Simulation summary

## a-La0.8Sc0.2O1.5/GaN interface
r²SCAN with hybrid band edges results
remark: a learned potential made the glass
hole injection barrier: 0.119 eV

## AgNbO3/SrSn0.5Ti0.5O3 on KTaO3(001)
a dielectric-dependent hybrid + SOC results
remark: this method failed a lab check: barrier for electrons
ΔE_c (second layer relative to the first layer): 1.826 eV